With HSE06, we obtain for ordered PbSnTe1.25Se0.75 (space group Cm) a calculated bandgap of 0.8 eV. Calculations on a neutral Ga antisite on the P site (Ga_P) (site 2 of 2) in Al6 As3 Ga1 P4 (space group Imm2) (28-atom supercell, elemental reference states) with optPBE-vdW (remark: doubtful: it includes the strain energy of another functional's geometry) yield a formation energy of 3.6 eV.